DFT results

Mg diffusion along the coincidence-site-lattice interface between Cu(111) and O-terminated α-quartz SiO<sub>2</sub>(0001), periodic interface cell with 4:1 surface cells, 0° between the lattices, SiO<sub>2</sub> strain 2.8% × 2.8% / RPBE (remark: the same calculation in r2SCAN missed its lab check; an idealized interface; may depend on the cell's width) / migration barrier of the Mg interstitial or interstitialcy (along [1-21]) 1.61 eV